First-principles data

## Ba2CdF6 [I4/mmm]
DFT-PBEsol results
E_form: -3.25 eV/atom

## hexagonal AlHPRb [P63mc]
DFT (LDA) results
E_form: -0.54 eV/atom

## Fe3As [Pm-3n]
SevenNet-0 (machine-learned potential) results
E_form: -0.10 eV/atom

## tetragonal intermetallic Ti2VW3 [P4/mmm]
DFT-HSE06 results
E_form: 0.10 eV/atom

## orthorhombic vanadium molybdenum boride (VMoB2) [Amm2]
DFT (LDA) results
remark: doubtful: it includes the strain energy of another functional's geometry
E_form: -0.73 eV/atom

## trigonal platinum palladium germanide (Pt3Pd4Ge4) [P3m1]
AM05 results
remark: doubtful: it includes the strain energy of another functional's geometry
E_form: -0.32 eV/atom

## orthorhombic francium silver bromide (Fr4AgBr3) [Cmmm]
DFT-r2SCAN results
E_form: -1.48 eV/atom

## monoclinic CaI2O2Sr2 [C2/m]
MACE-MPA-0 (machine-learned potential) results
E_form: -2.46 eV/atom

## Lu3S4 [C2/m]
vdW-DF2 results
remark: doubtful: it includes the strain energy of another functional's geometry
E_form: -2.20 eV/atom

## trigonal C3MoN3Nb5 [P3m1]
DFT-HSE06 results
remark: doubtful: it includes the strain energy of another functional's geometry
E_form: -0.75 eV/atom

## trigonal calcium lead niobium oxide (CaPb2Nb3O9) [P-3m1]
DFT-r2SCAN results
E_form: -2.49 eV/atom

## rhombohedral silver titanium chloride (Ag2TiCl6) [R-3]
rev-vdW-DF2 results
E_form: -1.20 eV/atom

## Mg2GdAu [I4/mmm]
DFT-r2SCAN results
E_form: -0.31 eV/atom

## orthorhombic sodium uranium oxide (Na2UO4) [Cmmm]
DFT-PBEsol results
E_form: -2.58 eV/atom
measured: Na2UO4 (α, Pbam): formation enthalpy -1897.7 kJ/mol, or -2.8098 eV/atom (298.15 K, solution calorimetry)

## tetragonal barium hafnium oxide (Ba5Hf4O13) [I4/mmm]
DFT-PBEsol results
E_form: -3.45 eV/atom

## tetragonal lanthanum ruthenium germanide (LaRuGe) [P4/nmm]
DFT-r2SCAN results
E_form: -0.75 eV/atom